According to ωB97X-D3(BJ), the gas-phase protolysis WCl2F4 + HCl → WCl3F3 + HF has a W–F bond distance (reacting bond, first reactant) of 1.84 Å, a W-F Mayer BO (reacting bond, reactant 1) of 1.09, a Hirshfeld stockholder charge of the first reactant's tungsten atom of 0.84 e, a r(H-Cl) for the reacting bond of reactant 2 of 1.28 Å and a H–Cl Mayer bond order in the second reactant (reacting bond) of 0.99.

According to ωB97X-D3(BJ), the gas-phase ligand exchange WH2(O)F2 + AlH3 → WH3(O)F + AlH2F has a W–F bond distance (reacting bond, first reactant) of 1.87 Å, a W-F Mayer BO (reacting bond, reactant 1) of 0.96, a Hirshfeld stockholder charge of the first reactant's tungsten atom of 0.80 e, a r(Al-H) for the reacting bond of reactant 2 of 1.59 Å, an Al–H Mayer bond order in the second reactant (reacting bond) of 0.95 and a Hirshfeld charge of the aluminum atom in the second reactant of 0.49 e.